Calculated properties

HSE06 on r2SCAN geometries predicts that an O atom (of a hydroxyl; neighbours In at 2.18 Å (which has 5 O), In at 2.21 Å (5 O); H at 0.970 Å; 0.97 Å from the defect) at interstitial H (charge -1; as a hydroxyl; nearest metals Ga at 2.3 Å, In at 2.5 Å, In at 2.5 Å, In at 2.8 Å and Ga at 3.1 Å) in amorphous In-Ga-O with In:Ga = 1:2 (remark: such values missed their lab check; a learned potential made the glass; metals trap two of the electrons, and in HSE06 such forms are almost never as stable as charge +1; includes a lasting rearrangement of the glass) has a NQCC C_Q for ¹⁷O of 7.35 MHz and a quadrupole asymmetry parameter η of 0.66.